We ran r2SCAN meta-GGA on a (10-10) slab of Yb2O2Se (ytterbium oxyselenide) [P-3m1] (terminated by half a layer of Se over YbO) and found that its local moment on the ytterbium atoms nearest the surface is 0.79 Bohr magnetons.